O6 Sb1 Ti1 Tl1 (P312)
functional: derived from HSE06, and from the study of self-trapping (r²SCAN, with the carrier's self-interaction removed), with any spin-orbit correction
calculated Eg (incl. any SOC shift) − STH level depth: 1.44 eV

Ba2Hf3O8 (C2/m)
functional: derived from HSE06, and from the study of self-trapping (r²SCAN, with the carrier's self-interaction removed), with any spin-orbit correction
calculated Eg (incl. any SOC shift) − STH level depth: 3.50 eV

orthorhombic MgSiN2 (Pna21)
functional: derived from HSE06, and from the study of self-trapping (r²SCAN, with the carrier's self-interaction removed), with any spin-orbit correction
calculated Eg (incl. any SOC shift) − STH level depth: 4.81 eV

F6 Mg1 Rb2 Zn1 (Fm-3m)
functional: derived from HSE06, and from the study of self-trapping (r²SCAN, with the carrier's self-interaction removed), with any spin-orbit correction
calculated Eg (incl. any SOC shift) − STH level depth: 4.67 eV